With PBE, we obtain for tetragonal Na2SeO (#123) a formation energy per atom of -0.78 eV atom⁻¹.
Calculations on rhombohedral GeSb2Te4 (#160) with PET-MAD-S 1.6 (machine-learned potential) (remark: doubtful: it includes the strain energy of another functional's geometry) yield a formation energy per atom of -0.10 eV atom⁻¹. As measured, GeSb2Te4 (layered tetradymite-like, R-3m) has a formation enthalpy of -79.14 kJ/mol (298 K, silver-saturated, extrapolated from 455-505 K, EMF of galvanic cells).